Compound, Symmetry, Case, Theory, Remark, Result
Al6Ge5, R-3c, "gallium-for-germanium substitution (Ga(Ge)), on the 18e position, fractional coordinates 0.35, 0, 0.25", DD-RSH-CAM, -, transition level ε(0/-1) measured from the VBM 0.00 eV; transition level ε(0/-1) measured down from the CBM 0.62 eV
CoGeTe3, R-3, -, r2SCAN+rVV10, -, formation energy per atom -0.1 eV/atom
melilite-type Ba2MgSi2O7, -, aluminum-for-magnesium substitution (Al(Mg)), r2SCAN with HSE06 band edges, -, number of unpaired electrons per defect of charge +1 0.00; number of unpaired electrons per defect of charge 0 1; number of unpaired electrons per defect of charge -1 0.00
K5Na3Mo4O16, P1, interstitial Na, r2SCAN with HSE06 band edges, further charges may be stable, emission bandwidth at 300 K for hole capture by a center of charge 0 0.75 eV
SrCaSiO4 (10-1), P21/m, "outermost layer Ca, subsurface O", DFT-r2SCAN, -, "shift of the outer Ca atoms toward the vacuum, relative to the slab midplane -0.14 Å"
Ba3Bi2TeO9 (0001), P-3c1, "outermost layer a half-occupied layer of Te, subsurface 3 O, from the bulk band edges", DFT-r2SCAN, -, electron affinity χ 1.6 eV
Mg3MoN4, Pmn21, nitrogen-on-molybdenum antisite (N(Mo)), r2SCAN with HSE06 band edges, -, 0–0 transition energy for hole capture starting from charge state -1 2.54 eV; structural relaxation energy after a defect of charge -1 captures a hole 0.73 eV; average vibrational quantum for hole capture by a center of charge -1 61 meV; lower bound on the electron–phonon coupling strength (Huang–Rhys S) for hole capture at defect charge -1 11.9; classical activation energy for non-radiative capture of a hole by the defect with charge -1 1.13 eV; PL peak position for radiative hole capture by the -1 charge state 1.81 eV
C9H7NO4Zn, C2/c, "vacancy on the carbon sublattice (V(C)), 8f site at (0.22, 0.28, 0.77)", DFT-HSE06, -, transition level ε(+2/0) measured from the VBM 1.74 eV; transition level ε(+2/0) measured down from the CBM 2.96 eV
UTeS, Pnma, "(100) surface, ending in U over S", DFT-r2SCAN, -, "shift of the outer U atoms toward the vacuum, relative to the slab midplane -0.43 Å"
Y4Zr3O12, P-1, "(01-1) surface, ending in 2 O over O, from the bulk band edges", DFT-r2SCAN, -, electron affinity χ 2.0 eV
ordered Mg0.75Hg0.25O, Cmmm, "chlorine-for-oxygen substitution (Cl(O)), lattice site 4i, frac. coords [0, 0.24, 0]", DFT-HSE06, -, transition level ε(+1/0) measured from the VBM 2.15 eV; transition level ε(+1/0) measured down from the CBM 0.00 eV
alpha-As2Te3, -, "zirconium-for-arsenic substitution (Zr(As)), lattice site 4i, frac. coords [0.29, 0, 0.86]", r2SCAN+rVV10 with HSE06 band edges, further charges may be stable, transition level ε(+1/-1) measured from the VBM 0.73 eV; transition level ε(+1/-1) measured down from the CBM 0.03 eV
Ge-I, -, substitutional boron dopant next to a substitutional phosphorus dopant (B(Ge)–P(Ge)), DFT-r2SCAN, -, "complex binding energy ((B(Ge)-P(Ge))[0] formed from B(Ge)[-1] + P(Ge)[+1], positive means attraction) 0.21 eV"
Bi2MgO4, C2/m, Al on Mg's site, r2SCAN with HSE06 band edges, further charges may be stable, transition level ε(+1/-1) measured from the VBM 3.21 eV; transition level ε(+1/-1) measured down from the CBM 0.02 eV
La3Ga4Al2 (100), C2/m, "outermost layer a half-occupied layer of La, subsurface Ga", DFT-r2SCAN, -, WF 3.2 eV
ordered LaAu2Ge0.5Si1.5 (112), P-4m2, "outermost layer AuSi, subsurface La2Au2GeSi", DFT-r2SCAN, -, surface energy per unit area 0.9 J/m²
PbCd2Br6, C2/m, -, r2SCAN+rVV10, -, "monolayer ionization potential 7.16 eV; monolayer electron affinity χ 3.44 eV; layer thickness between outermost atomic planes 3.37 Å; layer-to-layer distance in the crystal 6.32 Å; d_min (interlayer, atom to atom) 3.67 Å"
LaAsS3 (100), Pna21, "outermost layer S, subsurface S", DFT-r2SCAN, -, "shift of the outer S atoms toward the vacuum, relative to the slab midplane 0.10 Å"
SiB6 (10-11), R-3m, "outermost layer Si, subsurface B", DFT-r2SCAN, -, mean in-plane tensile surface stress 3.1 N/m
ScCrS3 (0001), R-3, "outermost layer Sc, subsurface 3 S, from the bulk band edges", DFT-HSE06, -, electron affinity χ 6.0 eV
alpha-BaAlF5 (100), -, "outermost layer F, subsurface F, F and F, from the bulk band edges", DFT-HSE06, -, electron affinity χ 0.5 eV
RuPSe, P21/c, "vacancy on the selenium sublattice (V(Se)), optimal growth conditions for forming the defect", r2SCAN with HSE06 band edges, -, defect formation energy with E_F halfway between the VBM and CBM 2.78 eV
Ba3Zr2O7, I4/mmm, Mn on Zr's site, r2SCAN with HSE06 band edges, further charges may be stable, 0–0 transition energy for hole capture starting from charge state -1 2.80 eV; structural relaxation energy after a defect of charge -1 captures a hole 1.08 eV; average vibrational quantum for hole capture by a center of charge -1 67 meV; lower bound on the electron–phonon coupling strength (Huang–Rhys S) for hole capture at defect charge -1 16.0; classical activation energy for non-radiative capture of a hole by the defect with charge -1 0.69 eV; PL peak position for radiative hole capture by the -1 charge state 1.72 eV
Sr6YRh(BO3)6, R-3, "lithium-for-strontium substitution (Li(Sr)), optimal growth conditions for forming the defect", r2SCAN with HSE06 band edges, further charges may be stable, defect formation energy with E_F halfway between the VBM and CBM 0.74 eV